scalar-relativistic r2SCAN gives the sulfur–nickel neutral-atom pair in isolation (lowest state found, E(AB) − E(A) − E(B)) (remark: not checked against measurements) an interaction energy (1.8 Å apart) of -3.709 eV. scalar-relativistic PBE0 gives the lutetium–iridium neutral-atom pair in isolation (lowest state found, E(AB) − E(A) − E(B)) (remark: not checked against measurements; lacks spin-orbit coupling, which matters here) an interaction energy (1.8 Å apart) of -1.136 eV and an interaction energy (2 Å apart) of -4.085 eV. scalar-relativistic r2SCAN predicts that the ruthenium–tin neutral-atom pair in isolation (lowest state found, E(AB) − E(A) − E(B)) (remark: not checked against measurements) has an interaction energy (1.4 Å apart) of 43.39 eV, an interaction energy (1.5 Å apart) of 27.48 eV, an interaction energy (1.6 Å apart) of 16.99 eV, an interaction energy (1.8 Å apart) of 4.738 eV, an interaction energy (2 Å apart) of -0.461 eV and an interaction energy (2.2 Å apart) of -2.397 eV. scalar-relativistic ωB97M-V predicts that the rhodium–iridium neutral-atom pair in isolation (lowest state found, E(AB) − E(A) − E(B)) (remark: not checked against measurements; lacks spin-orbit coupling, which matters here) has an interaction energy (1.8 Å apart) of 1.106 eV, an interaction energy (2 Å apart) of -1.676 eV and an interaction energy (2.2 Å apart) of -2.551 eV. scalar-relativistic r2SCAN gives the niobium–lutetium neutral-atom pair in isolation (lowest state found, E(AB) − E(A) − E(B)) (remark: not checked against measurements) an interaction energy (0.35 Å apart) of 9789.7 eV, an interaction energy (0.4 Å apart) of 6704.2 eV, an interaction energy (0.45 Å apart) of 4712.2 eV, an interaction energy (0.5 Å apart) of 3332.6 eV, an interaction energy (0.6 Å apart) of 1732.5 eV and an interaction energy (0.7 Å apart) of 977.1 eV. scalar-relativistic ωB97M-V predicts that an isolated pair of neutral Se and I atoms (lowest electronic state found, relative to the separate atoms) (remark: not checked against measurements) has an interaction energy (1.3 Å apart) of 65.06 eV, an interaction energy (1.4 Å apart) of 43.45 eV, an interaction energy (1.5 Å apart) of 28.42 eV, an interaction energy (1.6 Å apart) of 17.99 eV, an interaction energy (1.8 Å apart) of 5.958 eV and an interaction energy (2 Å apart) of 0.600 eV. scalar-relativistic LDA gives the palladium–cesium neutral-atom pair in isolation (lowest state found, E(AB) − E(A) − E(B)) (remark: not checked against measurements) an interaction energy (1.4 Å apart) of 42.02 eV, an interaction energy (1.5 Å apart) of 25.84 eV, an interaction energy (1.6 Å apart) of 15.34 eV, an interaction energy (1.8 Å apart) of 4.129 eV, an interaction energy (2 Å apart) of -0.377 eV and an interaction energy (2.2 Å apart) of -1.985 eV. scalar-relativistic CCSD(T) predicts that an isolated pair of neutral Cl and Bi atoms (lowest electronic state found, relative to the separate atoms) (remark: not checked against measurements; lacks spin-orbit coupling, which matters here) has an interaction energy (1.6 Å apart) of 14.27 eV, an interaction energy (1.8 Å apart) of 4.047 eV, an interaction energy (2 Å apart) of -0.513 eV and an interaction energy (2.2 Å apart) of -2.324 eV. scalar-relativistic PBE0 predicts that the tungsten–thallium neutral-atom pair in isolation (lowest state found, E(AB) − E(A) − E(B)) (remark: not checked against measurements) has an interaction energy (0.45 Å apart) of 7876.4 eV, an interaction energy (0.5 Å apart) of 5489.6 eV, an interaction energy (0.6 Å apart) of 2819.4 eV, an interaction energy (0.7 Å apart) of 1565.5 eV, an interaction energy (0.8 Å apart) of 908.7 eV and an interaction energy (0.9 Å apart) of 546.2 eV. scalar-relativistic MP2 predicts that an isolated pair of neutral F and Hf atoms (lowest electronic state found, relative to the separate atoms) (remark: not checked against measurements) has an interaction energy (0.5 Å apart) of 935.8 eV, an interaction energy (0.6 Å apart) of 506.8 eV and an interaction energy (0.7 Å apart) of 279.5 eV. scalar-relativistic Hartree-Fock gives an isolated pair of neutral Y and Nb atoms (lowest electronic state found, relative to the separate atoms) (remark: not checked against measurements; the basis may hold a barely bound electron too tightly) an interaction energy (0.35 Å apart) of 6602.8 eV. scalar-relativistic Hartree-Fock gives an isolated pair of neutral Pd and Lu atoms (lowest electronic state found, relative to the separate atoms) (remark: not checked against measurements) an interaction energy (0.8 Å apart) of 625.5 eV, an interaction energy (0.9 Å apart) of 368.1 eV, an interaction energy (1 Å apart) of 221.2 eV, an interaction energy (1.1 Å apart) of 135.8 eV, an interaction energy (1.2 Å apart) of 84.40 eV and an interaction energy (1.3 Å apart) of 52.59 eV. scalar-relativistic PBE0 gives the aluminum–xenon neutral-atom pair in isolation (lowest state found, E(AB) − E(A) − E(B)) (remark: not checked against measurements) an interaction energy (2 Å apart) of 4.749 eV, an interaction energy (2.2 Å apart) of 2.444 eV, an interaction energy (2.4 Å apart) of 1.246 eV, an interaction energy (2.6 Å apart) of 0.614 eV, an interaction energy (2.8 Å apart) of 0.280 eV and an interaction energy (3 Å apart) of 0.106 eV. scalar-relativistic Hartree-Fock gives the Y–Y pair (neutral atoms, isolated) (lowest state found, E(AB) − E(A) − E(B)) (remark: not checked against measurements) an interaction energy (2.2 Å apart) of 2.566 eV, an interaction energy (2.4 Å apart) of 1.235 eV and an interaction energy (2.6 Å apart) of 0.132 eV. scalar-relativistic LDA predicts that the chlorine–argon neutral-atom pair in isolation (lowest state found, E(AB) − E(A) − E(B)) (remark: not checked against measurements) has an interaction energy (1 Å apart) of 83.27 eV, an interaction energy (1.1 Å apart) of 53.19 eV, an interaction energy (1.2 Å apart) of 34.66 eV, an interaction energy (1.3 Å apart) of 23.31 eV, an interaction energy (1.4 Å apart) of 16.38 eV and an interaction energy (1.5 Å apart) of 11.50 eV. scalar-relativistic Hartree-Fock gives the magnesium–cadmium neutral-atom pair in isolation (lowest state found, E(AB) − E(A) − E(B)) (remark: not checked against measurements) an interaction energy (0.2 Å apart) of 10400.2 eV, an interaction energy (0.25 Å apart) of 6389.9 eV, an interaction energy (0.3 Å apart) of 4214.8 eV, an interaction energy (0.35 Å apart) of 2944.9 eV, an interaction energy (0.4 Å apart) of 2106.2 eV and an interaction energy (0.45 Å apart) of 1517.2 eV. scalar-relativistic MP2 gives the iron–cadmium neutral-atom pair in isolation (lowest state found, E(AB) − E(A) − E(B)) (remark: not checked against measurements) an interaction energy (0.3 Å apart) of 7987.8 eV, an interaction energy (0.35 Å apart) of 5373.2 eV, an interaction energy (0.4 Å apart) of 3743.2 eV, an interaction energy (0.45 Å apart) of 2697.2 eV, an interaction energy (0.6 Å apart) of 1052.9 eV and an interaction energy (0.7 Å apart) of 586.4 eV. scalar-relativistic MP2 gives the vanadium–cesium neutral-atom pair in isolation (lowest state found, E(AB) − E(A) − E(B)) (remark: not checked against measurements) an interaction energy (0.4 Å apart) of 3814.7 eV, an interaction energy (0.45 Å apart) of 2767.8 eV, an interaction energy (0.5 Å apart) of 2017.3 eV, an interaction energy (0.6 Å apart) of 1100.4 eV, an interaction energy (0.7 Å apart) of 649.0 eV and an interaction energy (0.8 Å apart) of 409.4 eV. scalar-relativistic Hartree-Fock predicts that an isolated pair of neutral Cl and Ag atoms (lowest electronic state found, relative to the separate atoms) (remark: not checked against measurements) has an interaction energy (2 Å apart) of -1.061 eV. scalar-relativistic MP2 gives the iron–barium neutral-atom pair in isolation (lowest state found, E(AB) − E(A) − E(B)) (remark: not checked against measurements; less sure, as one determinant describes the pair poorly) an interaction energy (2 Å apart) of 2.336 eV and an interaction energy (2.2 Å apart) of -0.290 eV. scalar-relativistic PBE0 predicts that the argon–gallium neutral-atom pair in isolation (lowest state found, E(AB) − E(A) − E(B)) (remark: not checked against measurements) has an interaction energy (1.8 Å apart) of 4.516 eV, an interaction energy (2 Å apart) of 2.298 eV, an interaction energy (2.2 Å apart) of 1.180 eV, an interaction energy (2.4 Å apart) of 0.598 eV, an interaction energy (2.6 Å apart) of 0.292 eV and an interaction energy (2.8 Å apart) of 0.133 eV. scalar-relativistic MP2 gives the germanium–zirconium neutral-atom pair in isolation (lowest state found, E(AB) − E(A) − E(B)) (remark: not checked against measurements; less sure, as one determinant describes the pair poorly) an interaction energy (1.4 Å apart) of 26.27 eV. scalar-relativistic LDA gives the rubidium–tin neutral-atom pair in isolation (lowest state found, E(AB) − E(A) − E(B)) (remark: not checked against measurements) an interaction energy (1.3 Å apart) of 68.96 eV, an interaction energy (1.4 Å apart) of 47.70 eV, an interaction energy (1.5 Å apart) of 33.04 eV, an interaction energy (1.6 Å apart) of 22.90 eV, an interaction energy (1.8 Å apart) of 10.96 eV and an interaction energy (2 Å apart) of 5.118 eV. scalar-relativistic PBE0 predicts that the silicon–tin neutral-atom pair in isolation (lowest state found, E(AB) − E(A) − E(B)) (remark: not checked against measurements; the basis may hold a barely bound electron too tightly) has an interaction energy (0.45 Å apart) of 1770.6 eV. scalar-relativistic CCSD(T) gives the helium–oxygen neutral-atom pair in isolation (lowest state found, E(AB) − E(A) − E(B)) (remark: not checked against measurements) an interaction energy (0.25 Å apart) of 275.3 eV, an interaction energy (0.3 Å apart) of 178.6 eV, an interaction energy (0.35 Å apart) of 118.1 eV, an interaction energy (0.4 Å apart) of 79.10 eV, an interaction energy (0.45 Å apart) of 53.53 eV and an interaction energy (0.5 Å apart) of 36.55 eV. scalar-relativistic CCSD(T) predicts that the argon–zirconium neutral-atom pair in isolation (lowest state found, E(AB) − E(A) − E(B)) (remark: not checked against measurements) has an interaction energy (0.35 Å apart) of 3602.7 eV, an interaction energy (0.4 Å apart) of 2551.5 eV, an interaction energy (0.45 Å apart) of 1812.2 eV, an interaction energy (0.5 Å apart) of 1325.9 eV, an interaction energy (0.6 Å apart) of 772.9 eV and an interaction energy (0.7 Å apart) of 484.8 eV. scalar-relativistic PBE0 gives an isolated pair of neutral Cs and Pt atoms (lowest electronic state found, relative to the separate atoms) (remark: not checked against measurements; lacks spin-orbit coupling, which matters here) an interaction energy (2 Å apart) of 0.408 eV, an interaction energy (2.2 Å apart) of -1.711 eV and an interaction energy (2.4 Å apart) of -2.321 eV. scalar-relativistic Hartree-Fock gives an isolated pair of neutral Sc and Te atoms (lowest electronic state found, relative to the separate atoms) (remark: not checked against measurements) an interaction energy (0.25 Å apart) of 11157.3 eV, an interaction energy (0.3 Å apart) of 7233.9 eV, an interaction energy (0.35 Å apart) of 4880.6 eV, an interaction energy (0.4 Å apart) of 3431.5 eV, an interaction energy (0.45 Å apart) of 2499.7 eV and an interaction energy (0.5 Å apart) of 1870.8 eV. scalar-relativistic MP2 predicts that the hydrogen–sodium neutral-atom pair in isolation (lowest state found, E(AB) − E(A) − E(B)) (remark: not checked against measurements) has an interaction energy (0.25 Å apart) of 182.1 eV, an interaction energy (0.3 Å apart) of 120.2 eV, an interaction energy (0.35 Å apart) of 82.57 eV, an interaction energy (0.4 Å apart) of 58.87 eV, an interaction energy (0.45 Å apart) of 43.49 eV and an interaction energy (0.5 Å apart) of 33.22 eV. scalar-relativistic Hartree-Fock gives the niobium–indium neutral-atom pair in isolation (lowest state found, E(AB) − E(A) − E(B)) (remark: not checked against measurements) an interaction energy (1.4 Å apart) of 49.50 eV, an interaction energy (1.5 Å apart) of 34.41 eV, an interaction energy (1.6 Å apart) of 24.08 eV, an interaction energy (1.8 Å apart) of 11.50 eV, an interaction energy (2 Å apart) of 5.157 eV and an interaction energy (2.2 Å apart) of 1.980 eV. scalar-relativistic MP2 predicts that the argon–arsenic neutral-atom pair in isolation (lowest state found, E(AB) − E(A) − E(B)) (remark: not checked against measurements) has an interaction energy (0.9 Å apart) of 162.2 eV, an interaction energy (1 Å apart) of 109.4 eV, an interaction energy (1.1 Å apart) of 73.48 eV, an interaction energy (1.2 Å apart) of 49.12 eV, an interaction energy (1.3 Å apart) of 32.89 eV and an interaction energy (1.4 Å apart) of 22.20 eV. scalar-relativistic r2SCAN predicts that an isolated pair of neutral Cr and Y atoms (lowest electronic state found, relative to the separate atoms) (remark: not checked against measurements) has an interaction energy (1.2 Å apart) of 41.64 eV, an interaction energy (1.3 Å apart) of 25.38 eV, an interaction energy (1.4 Å apart) of 15.20 eV, an interaction energy (1.5 Å apart) of 8.967 eV, an interaction energy (1.6 Å apart) of 4.873 eV and an interaction energy (1.8 Å apart) of 1.083 eV.